Computed values

With DFT-r2SCAN, we obtain for TaCu₅ (P-62m) a formation energy per atom of 0.1 eV/atom.
With DFT (LDA), we obtain for Y₃Ir₂Au (P4/mmm) a formation energy per atom of -0.9 eV/atom.